Calculated properties

Task: estimate the PBEsol on r²SCAN+rVV10 geometries result for a free-standing (210) film of 8 cation layers cut from antipolar orthorhombic (Pbca) HfO2 (indexed on a 10.0 × 5.2 × 5.0 Å cell, with 6 H2O taken up on each face per 73 Å² cell) (remark: not checked against measurements; sensitive to the arrangement of H).
Answer: magnitude of the difference between its faces' vacuum levels 0.00 eV

Task: estimate the r²SCAN on r²SCAN+rVV10 geometries result for a free-standing (210) slab of antipolar orthorhombic (Pbca) Hf0.5Zr0.5O2 with 8 cation layers (10.0 x 5.2 x 5.1 Å reference cell for hkl, interleaved Hf and Zr planes, top and bottom surfaces each with 3 H2O adsorbed per 73 Å² cell) (remark: not checked against measurements; sensitive to the arrangement of H).
Answer: magnitude of the difference between its faces' vacuum levels 0.08 eV

Task: estimate the LDA on r²SCAN+rVV10 geometries result for a substrate-free brookite-type TiO2 film ((111) orientation, 4 cation layers) (indexing cell 9.2 Å × 5.4 Å × 5.1 Å, H2O uptake of 7 per 74 Å² per side) (remark: not checked against measurements; some molecules are loosely bound and turn easily; sensitive to the arrangement of H).
Answer: magnitude of the difference between its faces' vacuum levels 0.02 eV